Simulation summary

Calculations on Sr on Zr's site next to a vacancy of O in monoclinic ZrO2 (P21/c) (charge -1, spin 1/2, on the O site with 3 Zr at a mean 2.09 Å, about C1 symmetry, nucleus: Zr with 7 O at 2.04 to 2.29 Å, 3.53 Å from the atom with the most spin) with r2SCAN on HSE06 geometries (remark: hardly checked against measurements for such a metal; the orbital term is left out, and may be large; the isotropic part lacks core polarization; in a test radical the isotropic part was over 25% off the all-electron value) yield a Zr-91 spin-dipolar hyperfine constant A_dip (A∥ = A_iso + 2A_dip) of -0.70 MHz.